r²SCAN gives alpha-Ga$_{4}$GeO$_{8}$ (C2/m) an electronic part of the relative permittivity (ε$_{el}$) of 3.62, an ionic permittivity of 6.45, a RI of 1.90, a birefringence Δn of 0.073, an optical reflectivity at photon energies below E$_{g}$ of 0.097 and an α$_{e}$ of 15.7 Å³ per formula unit.